r²SCAN predicts that zinc blende GaN with Zn on 12.5% of the cation sites and compensating vacancies on 4.17% of the N sites (stress-free, one quasi-random Ga42Zn6N46 cell) (remark: not checked against measurements) has a lattice parameter a of 4.528 Å.

harmonic transition-state theory on optB88-vdW//rev-vdW-DF2 gives the reaction Me-amd* → CH3NC(CH2)NCH3* + H* on Ru(10-11) (Me-amd: N,N'-dimethylacetamidinate) (remark: the same calculation in rev-vdW-DF2 missed its lab check on barriers) a log10 of the forward rate constant in s⁻¹ at 200 °C of 6.3, a log10 of the forward rate constant in s⁻¹ at 300 °C of 7.4, a log10 of the forward rate constant in s⁻¹ at 400 °C of 8.2 and a log10 of the reverse rate coefficient in s⁻¹ per surface site at 300 °C, for unit coverages of the reacting species of 6.0.

r2SCAN-D4/SMD//B3LYP-D4 predicts that the cleavage of the Ge–O bond in Ge(OH)3-OH by aqueous HF (3 further explicit waters, etchant at 1 mol/L, associative path) (remark: this method missed its lab check) has an overall free-energy barrier ΔG‡ (25 °C, largest climb from the reactants or any earlier minimum) of 28.5 kJ/mol and a lg(k/s⁻¹) per bond from Eyring theory at 25 °C and c(etchant) = 1 mol/L of 7.8.

r2SCAN-D4/SMD//B3LYP-D4 with no outer waters predicts that the aqueous conversion of [MoF(OH)3(H2O)2] (distorted octahedral, triplet) to [MoF(OH)3(H2O)] (trigonal bipyramidal, triplet) (balanced by liquid water) (remark: not checked against measurements) has a standard Gibbs free energy change at 25 °C of -4.6 kJ/mol.